First-principles data

niobium monoboride (No. 62), O_i
functional: r²SCAN
remark: sensitive to the k-mesh
binding energy for single-O insertion: 0.02 eV